Simulation summary

Task: estimate the optB86b-vdW result for a bismuth-for-antimony substitution (Bi_Sb) in orthorhombic CaPtSb in Pnma (1 out of 8).
Answer: density of states within about 0.4 eV of the Fermi energy 0.392 states/eV per atom